Simulation summary

Task: estimate the PBE0-D3(BJ)//ωB97X-D3(BJ) result for the reaction of SnCl$_{3}$I with HI to form SnCl$_{2}$I$_{2}$ and HCl in the gas phase.
Answer: 298 K reaction enthalpy -25.5 kJ mol⁻¹

Task: estimate the TASK result for Ga vacancy near the pseudomorphic Al$_{0.5}$Ga$_{0.5}$N/GaN(0001) interface (1.6 Å into the GaN from interface 2, the N face, (000-1), of GaN against Al0.5Ga0.5N, at a site bonded to 4 N) (remark: one site in one model; shallow levels aren't counted; the defect moves or rebonds away from this site).
Answer: stable charge state at the VBM of GaN 3 e and charge state with the lowest formation energy for E$_{F}$ at the CBM of GaN -3 e

Q: What does DD-PBE0 on HSE06 geometries give for a defect pair of a substitutional Y impurity at the Hf site and an interstitial Cu atom in monoclinic HfO$_{2}$ (P2$_{1}$/c, #14) (charge -1, spin 1/2, about C1 symmetry) (remark: this charge is never the stable one)?
A: The total spin population on the Cu atoms is 0.26 electrons, the total spin population on the Hf atoms is 0.37 electrons, the total spin population on the O atoms is 0.36 electrons and the total spin population on the Y atoms is 0.00 electrons.

Q: What does HISS give for the hydrogen interstitial (H_i) in the vicinity of the interface between HfO$_{2}$/SiO$_{2}$ and Si$_{0.75}$Ge$_{0.25}$(001) coherently strained to silicon (1.3 Å into the amorphous SiO2 from interface 1, the upper (001) face of Si0.75Ge0.25 against SiO2, bonded to 1 Si at charge +1, bonded to 1 Si at charge -1, Fermi level at the VBM of Si0.75Ge0.25, against H2 molecules) (remark: one site in one model; not checked against measurements)?
A: The formation energy of the -1 charge state is 1.22 eV.